First-principles data

According to WC, rhombohedral YSc2Al2N5 in #160 (R3m ordered phase, 10% dissimilar pairs) has a density of electronic states g(E) within roughly 0.4 eV on either side of the Fermi level of 0.040 states/eV per atom.

At the r²SCAN+rVV10 level, trigonal VGe2Sb in #156 (under 2 GPa) shows a density of electronic states g(E) within roughly 0.4 eV on either side of the Fermi level of 0.583 states/eV per atom.

At the r²SCAN level, orthorhombic CoNi3Ge2Si2 in #25 (-1.2% strain applied along the [010] axis) shows a density of electronic states g(E) within roughly 0.4 eV on either side of the Fermi level of 0.348 states/eV per atom and a uniaxial stress σ (positive in tension) of 0.003 GPa.

According to PBE, trigonal Cu2FeSSe2 in #156 has a density of electronic states g(E) within roughly 0.4 eV on either side of the Fermi level of 0.493 states/eV per atom, a spin polarisation near the Fermi level of -11.22 % and a maximum local spin moment of 2.542 μB.

At the revTPSS level, monoclinic Zr3WGe3Si5 in #3 ([010]–[100] shear strain: +6.75%) shows a density of electronic states g(E) within roughly 0.4 eV on either side of the Fermi level of 0.287 states/eV per atom.

At the r²SCAN level, monoclinic RuCo3PdSi10 in #8 (under 12 GPa) shows a density of electronic states g(E) within roughly 0.4 eV on either side of the Fermi level of 0.217 states/eV per atom.

At the vdW-DF-cx level, monoclinic In3Cu5O4 in #3 (remark: doubtful) shows a density of electronic states g(E) within roughly 0.4 eV on either side of the Fermi level of 0.183 states/eV per atom.

According to PBE, trigonal Ga8N5As3 in #156 (with the lattice vectors of Ga8N5P3) has a density of electronic states g(E) within roughly 0.4 eV on either side of the Fermi level of 0.213 states/eV per atom.

At the PBE level, W2F5 in C2/c (on the lattice of Cr2F5) (remark: doubtful: a missing or small moment may come from starting with too little spin, or none) shows a density of electronic states g(E) within roughly 0.4 eV on either side of the Fermi level of 0.884 states/eV per atom.

According to PBEsol, orthorhombic Hf3Nb5C2N6 in #38 (+2% biaxial strain parallel to (001)) has a density of electronic states g(E) within roughly 0.4 eV on either side of the Fermi level of 0.348 states/eV per atom.

According to LDA, rhombohedral CoAl in #166 (magnetic moments reversed on every other (11-20) plane) has a density of electronic states g(E) within roughly 0.4 eV on either side of the Fermi level of 1.087 states/eV per atom and a maximum local spin moment of 0.000 μB.

At the PBEsol level, orthorhombic Pb3ZrNb2O9 in #65 (+2.4% (001) biaxial strain, out-of-plane dimension fixed) shows a density of electronic states g(E) within roughly 0.4 eV on either side of the Fermi level of 0.333 states/eV per atom, a strain energy of 20.17 meV per atom and an average in-plane stress (σ_xx + σ_yy)/2 (tensile > 0) of 9.239 GPa.

At the PBE level, monoclinic ordered Sn0.5Si2.5Ge2C in #8 (+0.8% strain applied along the [100] axis) shows a density of electronic states g(E) within roughly 0.4 eV on either side of the Fermi level of 0.070 states/eV per atom, a strain energy of 0.457 meV per atom and a uniaxial stress σ (positive in tension) of 1.022 GPa.

According to PBEsol, tetragonal Nb3MoCo8 in #115 (under 6 GPa) (remark: doubtful: a missing or small moment may come from starting with too little spin, or none) has a density of electronic states g(E) within roughly 0.4 eV on either side of the Fermi level of 1.589 states/eV per atom.

According to PBE, HfNbO4 in Pmn21 has a density of electronic states g(E) within roughly 0.4 eV on either side of the Fermi level of 0.384 states/eV per atom.

According to GFN1-xTB (tight binding), hexagonal W2MoReS8 in #187 (+2% (0001) biaxial strain, out-of-plane dimension fixed) has a density of electronic states g(E) within roughly 0.4 eV on either side of the Fermi level of 0.220 states/eV per atom.

At the r²SCAN level, filled skutterudite CaOs4Sb12 shows a density of electronic states g(E) within roughly 0.4 eV on either side of the Fermi level of 0.512 states/eV per atom.

According to PBE, Co3PdSiGe in Pm has a density of electronic states g(E) within roughly 0.4 eV on either side of the Fermi level of 0.834 states/eV per atom, a spin polarisation near the Fermi level of -35.07 % and a maximum local spin moment of 0.901 μB.

According to LDA (VWN), orthorhombic NbMoSi4 in #67 has a density of electronic states g(E) within roughly 0.4 eV on either side of the Fermi level of 0.283 states/eV per atom.

At the PBEsol level, Al2Co in P4/mmm shows a density of electronic states g(E) within roughly 0.4 eV on either side of the Fermi level of 0.453 states/eV per atom and an ω_max(Γ) of the simulation cell of 420.4 cm-1.

At the PBE level, RuCo4Si10 in C2/m (at 8 GPa) shows a density of electronic states g(E) within roughly 0.4 eV on either side of the Fermi level of 0.298 states/eV per atom.

According to LDA, orthorhombic Fe3NiB2 in #63 (-2% biaxial strain parallel to (001)) has a density of electronic states g(E) within roughly 0.4 eV on either side of the Fermi level of 0.730 states/eV per atom, a spin polarisation near the Fermi level of -26.47 % and a maximum local spin moment of 2.110 μB.

At the PBE level, tetragonal Fe2Si5 in #123 shows a density of electronic states g(E) within roughly 0.4 eV on either side of the Fermi level of 0.394 states/eV per atom.

At the vdW-DF-cx level, tetragonal Fe9Ga2Ge in #139 shows a density of electronic states g(E) within roughly 0.4 eV on either side of the Fermi level of 0.950 states/eV per atom, a spin polarisation near the Fermi level of -32.36 % and a maximum local spin moment of 2.446 μB.